Calculated properties

Crystal, Case, Theory, Remark, Arsenic 3d5/2 core-electron binding energy shift (ΔCEBE) from the same level in the substrate [eV]
bare In0.5Ga0.5As(110), "surface As atom (bonded to 2 In, and to O of the adsorbate; 0.2 Å above the adsorbate-free surface's top heavy atom) beside adsorbed atomic O, coverage 0.69 per nm²", HSE06 ΔSCF on r²SCAN+rVV10 geometries, "its lab check passed, but had no case like this; the alloy is an ordered stand-in; a bond of the surface opens", 0.63